## In2P4SnZn (I-42m)
DFT (PBEsol) results
single-crystal elastic constant C33: 102.4 GPa
single-crystal elastic constant C44: 47.66 GPa
Poisson's ratio (Hill): 0.280
isotropic aggregate VP: 5.003 km/s
transverse sound velocity vt of the polycrystalline aggregate: 2.765 km/s
θD^el: 318.8 K

## Ba2Pt3 (P-3m1)
HISS results
single-crystal elastic constant C33: 29.08 GPa
single-crystal elastic constant C44: 1.91 GPa
highest Gamma-point phonon wavenumber of the calculated cell: 165.2 cm⁻¹
Poisson's ratio (Hill): 0.291

## ordered CdS0.75Te0.25 (P-4m2)
DFT (PBEsol) results
single-crystal elastic constant C33: 64.63 GPa
single-crystal elastic constant C44: 21.76 GPa
Poisson's ratio (Hill): 0.368
isotropic aggregate VP: 3.837 km/s
transverse sound velocity vt of the polycrystalline aggregate: 1.756 km/s
θD^el: 196.7 K

## Ge2Ti2Y (I4/mmm)
DFT (PBEsol) results
single-crystal elastic constant C33: 221.3 GPa
single-crystal elastic constant C44: 68.18 GPa
orientationally averaged unscreened plasma frequency: 3.864 eV
ab-plane unscreened plasma frequency: 3.557 eV
orientationally averaged ρλ figure of merit: 11.87 10⁻¹⁶ Ω m²
basal-plane ρλ: 12.37 10⁻¹⁶ Ω m²

## Sc3RuAg2 (P4/mmm)
hybrid DFT (HSE06) results
single-crystal elastic constant C33: 121.7 GPa
single-crystal elastic constant C44: 43.09 GPa
Poisson's ratio (Hill): 0.306
isotropic aggregate VP: 4.851 km/s
transverse sound velocity vt of the polycrystalline aggregate: 2.563 km/s
θD^el: 320.3 K

## Nb3Cu2 (I4/mmm)
DFT (PBEsol) results
single-crystal elastic constant C33: 297.4 GPa
single-crystal elastic constant C44: 58.91 GPa
Poisson's ratio (Hill): 0.342
isotropic aggregate VP: 5.442 km/s
transverse sound velocity vt of the polycrystalline aggregate: 2.665 km/s
θD^el: 359.0 K

## Au4ScSn (P6/mmm)
DFT (PBEsol) results
single-crystal elastic constant C33: 132.2 GPa
single-crystal elastic constant C44: 13.01 GPa
Poisson's ratio (Hill): 0.446
isotropic aggregate VP: 3.119 km/s
transverse sound velocity vt of the polycrystalline aggregate: 0.978 km/s
θD^el: 124.5 K

## C2GePZr4 (P-6m2)
DFT (PBEsol) results
single-crystal elastic constant C33: 294.1 GPa
single-crystal elastic constant C44: 128.9 GPa
Poisson's ratio (Hill): 0.236
isotropic aggregate VP: 6.891 km/s
transverse sound velocity vt of the polycrystalline aggregate: 4.051 km/s
θD^el: 533.0 K

## BeAg2SnTe4 (I-42m)
DFT (PBEsol) results
single-crystal elastic constant C33: 66.64 GPa
single-crystal elastic constant C44: 22.51 GPa
Poisson's ratio (Hill): 0.353
isotropic aggregate VP: 3.408 km/s
transverse sound velocity vt of the polycrystalline aggregate: 1.623 km/s
θD^el: 176.1 K

## Al4NP2Sb (P-4m2)
hybrid DFT (HSE06) results
single-crystal elastic constant C33: 118.9 GPa
single-crystal elastic constant C44: 56.09 GPa
Poisson's ratio (Hill): 0.276
empirically predicted hardness HV: 7.489 GPa
isotropic aggregate VP: 6.924 km/s
transverse sound velocity vt of the polycrystalline aggregate: 3.854 km/s